Calculated properties

Formula & Symmetry & Functional & Alloy formation enthalpy from the P3m1 parent compounds HgZn2SSe2 and HgZn2STe2 [meV/atom] \\
\hline
Zn2HgSTeSe & Cm & PBEsol & 4.424 \\